formula  case  functional  remark  result
free-standing (111) slab of monoclinic (P21/c) HfO₂ with 6 cation layers  bare, doped with 2 Y for Hf and 1 O vacancy per 49 Å² cell, dopants in the outermost cation layer  one-shot HSE06 on r2SCAN+rVV10 orbitals and geometries  not checked against measurements  doping reaction energy (reactant: bixbyite Y₂O₃, by-product: monoclinic HfO₂) -0.276 eV per Y
free-standing (001) slab of monoclinic (P21/c) Hf₀.₅Zr₀.₅O₂ with 6 cation layers  Hf and Zr in alternate planes, 2×1 cell, bare, doped with 1 Y for Hf and 1 interstitial H per 53 Å² cell, dopants in the middle layers  r2SCAN on r2SCAN+rVV10 geometries  not checked against measurements  E_sol relative to bixbyite Y₂O₃ and H₂O (taken up) and monoclinic HfO₂ (given off) 0.082 eV per Y